First-principles data

RuAlCo8Ni6 (space group I4/mmm, #139) | DFT-PBEsol | formation energy 0.0 eV/atom
ZrLa2CaO6(11-20) surface (space group R-3, #148), 6.0 Å slab | HISS+SOC | theoretical direct gap Eg,dir 5.213 eV
B2 iron monosilicide, antimony dopant on an iron site (SbFe), substituted fraction x = 1/16 | rSCAN | density of states within about 0.4 eV of the Fermi energy 0.437 states/eV per atom | degree of spin polarisation around EF 48.95 % | total magnetic moment per cell 2.952 μ_B | largest atomic spin magnetic moment 0.736 μ_B
AlGa2Sc2 (space group P4/mbm, #127), neutral aluminum-on-scandium antisite defect (AlSc), relative to the pure elements, supercell of 30 atoms | PET-OMAD-S (machine-learned potential) | formation enthalpy 1.8 eV